Crystal	Symmetry	Method	Remark	Result
Mg3W2N6	I4/mmm	OFR2	-	near-Fermi-level density of states (DOS, window half-width ≈ 0.4 eV) 0.075 states/eV per atom
Au5Ti	Cmmm, no. 65	AM05	doubtful: it includes the strain energy of another functional's geometry	heat of formation -0.2 eV atom⁻¹